Calculated properties

crystal  symmetry  functional  result
SnCoNb  No. 216  r²SCAN  heat of formation -0.30 eV/atom
CuLiI2 (103) surface  No. 122  r2SCAN+rVV10  surface energy per unit area 0.28 J m-2